According to HSE06, tetragonal Fe6ZnGe [P4/mmm] (remark: doubtful: it relaxed to a cell whose proportions differ from the given one's by over 8%; without LO-TO splitting) has a top optical phonon of 282 cm-1.